First-principles data

According to HSE06 + spin-orbit coupling, holes in strontium arsenide Sr5As4 [Cmce] has a Seebeck coefficient (1e+18 cm⁻³ doping, 600 K) of 596 μV/K, a Seebeck coefficient (1e+19 cm⁻³ doping, 600 K) of 398 μV/K, a Seebeck coefficient (1e+20 cm⁻³ doping, 600 K) of 201 μV/K and a Seebeck coefficient (1e+21 cm⁻³ doping, 600 K) of 35 μV/K.
According to r2SCAN, the dysprosium tungsten oxide Dy2W3O12 [C2/c] has a highest polar LO phonon frequency of 975 cm^-1.